- clean (100) surface of TiN, surface Ti atom (bonded to 5 N, and to 2 C of the adsorbate; 0.3 Å above the adsorbate-free surface's top heavy atom) beside intact adsorbed RuCpEt(CO)2, coverage 0.86 per nm²: r2SCAN+rVV10 smallest bond length d(Ti–N) 2.18 Å, Ti-N bond length (max) 2.43 Å, shortest Ti–C_ads bond distance 2.24 Å, longest Ti–C bond length to the adsorbate 2.28 Å
- BeTe (beryllium telluride) (F-43m, #216), intrinsic stacking fault on (111): LDA on r2SCAN geometries electron potential-energy step across the fault, towards the cation face -0.052 eV
- adsorbate-free (10-10) surface of wurtzite-type ZnO, reaction SiH2(NEt2)2 → SiH2(NEt2)* + NEt2* (dissociative adsorption), 1.34 nm² cell: transition-state theory on rev-vdW-DF2//r2SCAN+rVV10 (remark: r2SCAN+rVV10 missed its lab check on barriers; a higher saddle may lie on the way; crowded by its periodic images; the saddle may be that of another motion) log10 of the rate coefficient in s⁻¹ for crossing the barrier out of the adsorbed state at 100 °C 1.5, log10 of the rate coefficient in s⁻¹ for crossing the barrier out of the adsorbed state at 200 °C 4.0, log10 of the rate coefficient in s⁻¹ for crossing the barrier out of the adsorbed state at 300 °C 5.6, log10 of the rate coefficient in s⁻¹ for crossing the barrier out of the adsorbed state at 400 °C 6.7
- the reaction Hf(CH3)2Cp2* → Hf(CH3)2(Cp)* + (Cp)* on Hf/N-terminated HfN(100): optB88-vdW//rev-vdW-DF2 (remark: the same calculation in rev-vdW-DF2 missed its lab check; the saddle is mainly another motion than the bond's breaking) E_TS relative to the gas-phase reactant -0.33 eV
- bare HfO2(-111) (monoclinic), reaction ZnEt2 → ZnEt* + Et* (dissociative adsorption), 1.31 nm² cell: HSE06-D3(BJ)//r2SCAN+rVV10 calculated thin-slab band gap including surface states before the reaction 5.61 eV, E_HOMO − E_vac of the slab before the reaction step -7.55 eV, E_LUMO − E_vac of the slab before reaction -1.94 eV, calculated thin-slab band gap with surface states for the activated complex 4.24 eV, calculated thin-slab band gap including surface states with the products adsorbed 4.12 eV
- B_Si–H complex near the interface between SiO2 and the polar faces of 4H-SiC, 3.7 Å into the 4H-SiC from interface 1, the Si face, (0001), of 4H-SiC against SiO2: HISS (remark: one site in one model; not checked against measurements) passivation reaction energy referenced to H2 molecules, with the Fermi level at midgap of 4H-SiC (negative = exothermic) -0.69 eV
- bare C54-phase TiSi2(001), surface Ti atom (bonded to 7 Si, and to S of the adsorbate; 0.1 Å below the adsorbate-free surface's top heavy atom) beside adsorbed atomic S, coverage 0.64 per nm²: r2SCAN+rVV10 (remark: the thin slab distorts; the surface is metastable, as it has a lower form) smallest bond length d(Ti–Si) 2.53 Å, Ti-Si bond length (max) 2.99 Å, Ti–S bond length to the adsorbate 2.75 Å
- W atom dissolved interstitially in amorphous GeSe, charge +1, Fermi level at mid-gap, mean over cells' lowest sites: DFT-r2SCAN (remark: not checked against measurements; a learned potential made the glass) solution energy relative to bulk W 1.16 eV, insertion energy relative to an isolated W atom -6.76 eV
- Langmuir–Hinshelwood step NH3* + Cl* → NH2* + HCl* on the (0001) surface of Ru precovered with 5.9 Cl per nm², 1.02 nm² cell: rev-vdW-DF2 (remark: not checked against measurements) ΔE_r (each adsorbed species calculated separately) 1.47 eV
- CH2 on CH3-precovered Ir(211) (8.2 CH3/nm²), 1.09 nm² cell: optB88-vdW//rev-vdW-DF2 (remark: the same calculation in rev-vdW-DF2 missed its lab check on clean surfaces; the layer rearranges into a higher form than its reference, and a lower one may exist) formation energy (reference species: CH4(g), H2(g)) 1.40 eV, adsorption energy difference from the bare surface (positive if weaker) 1.30 eV
- hydroxylated (-111) surface of monoclinic ZrO2 with 4.5 bridging OH groups per nm², surface Zr atom (bonded to 7 O, and to O of the adsorbate; 1.2 Å below the adsorbate-free surface's top heavy atom) beside intact adsorbed tricarbonyl(1,3-cyclohexadiene)ruthenium, coverage 0.75 per nm²: HSE06 ΔSCF on r2SCAN+rVV10 geometries (remark: its lab check passed, but had no case like this; less sure for a transition metal in a compound) ΔE_B(Zr 3d5/2) relative to the substrate line 0.56 eV
- AlHf (Cmcm, #63), vacancy on the Al sublattice paired with a C interstitial defect, in a hole beside the vacant site: DFT-r2SCAN (remark: not checked against measurements; a lower pair with a displaced host atom isn't counted) formation energy above that of the most favorable C site, at the Hf-rich extreme where the formation energy of a native defect falls to zero 1.34 eV, formation energy above that of the most favorable C site, at the Al-rich extreme where the formation energy of a native defect falls to zero 2.67 eV, relative formation energy of C (most stable site = 0) at chemical potentials midway between the two limits 2.01 eV